Calculated properties

ZrWO₄ (zirconium tungsten oxide) (I4₁/amd) was studied in HSE06 hybrid DFT, where its theoretical band gap equals 2.49 eV. Within HSE06 hybrid DFT, Cs₂Cd₂O₃ (cesium cadmium oxide) (P2₁/c) is found to have a theoretical band gap of 2.12 eV.